According to transition-state theory on HSE06-D3(BJ)//r2SCAN+rVV10, the reaction O-H* + Ru(PhEt)(Et-chd) → O-Ru(PhEt)(Et-chd·H)* (Ru(PhEt)(Et-chd) = (1-ethyl-1,4-cyclohexadiene)(ethylbenzene)ruthenium) at a full inhibitor layer of acetic acid (bound by AcOH + OH* → C2H3O2* + H2O; 3.4 per nm²), less one molecule per cell, on amorphous SiO2 with 4.1 OH per 100 Å² of surface (lateral cell area 1.45 nm², under 10 Pa of gas) (remark: not checked against measurements; a spectator ligand has slipped on or left its metal; an unconfirmed saddle; one patch of a glass that a learned potential made; the slab has a lower form; with estimated vibrations) has a log10 of the reverse rate constant in s⁻¹ (250 °C) of 7.5.
At the transition-state theory on rev-vdW-DF2//r2SCAN+rVV10 level, the reaction Ru(chd)(CO)3 → Ru(chd)(CO)2* + CO* (Ru(chd)(CO)3 = tricarbonyl(1,3-cyclohexadiene)ruthenium) at a full inhibitor layer of trimethoxy(propyl)silane (bound by Si(nPr)(OMe)3 → SiC6H15O3* + ½ H2; 1.9 per nm²), less one molecule per cell, on bare (0001) face of ruthenium (lateral cell area 1.57 nm², under 10 Pa of gas) (remark: not checked against measurements; an unconfirmed saddle; with estimated vibrations) shows a log10 of the reverse rate constant in s⁻¹ (250 °C) of 8.3 and a log10 of the reaction probability per collision (250 °C) of 0.0.